First-principles data

Within DFT (LDA), Al2InSb3 (space group Cmc21) (remark: doubtful: it includes the strain energy of another functional's geometry) is found to have an energy relative to the composition-weighted average of InSb and AlSb in their P63mc forms of -0.956 meV atom⁻¹.
Within PBEsol0, AlIn5Sb6 (space group P31m) is found to have an energy relative to the composition-weighted average of InSb and AlSb in their P63mc forms of 1.050 meV atom⁻¹.